Crystal & Symmetry & Theory & Result \\
\hline
Ba2PN3 & Cmcm & r2SCAN & average QTAIM charge of Ba 1.42 e; average QTAIM charge of P 3.43 e; average QTAIM charge of N -2.09 e \\
Ni$_{3}$CuAl$_{4}$ & #123 & r2SCAN & bare Drude plasma energy 6.54 eV; smallest principal value of unscreened ħω_p 6.01 eV; lowest volume plasmon energy E$_{p}$ 17.80 eV; solar absorptance at zero transmittance 37 %; T$_{lum}$ (film thickness 10 nm) 23 %; hyperbolic spectral bandwidth Δ(ħω) 0.00 eV \\
BaAu$_{3}$Sb & #63 & r²SCAN+rVV10 & magnitude of the Sb quadrupole coupling constant 31.4 MHz; highest-frequency Sb NQR line 8.89 MHz \\
C$_{15}$H$_{14}$N$_{4}$O & #4 & r²SCAN + spin-orbit coupling & r2SCAN+SOC band gap 2.66 eV \\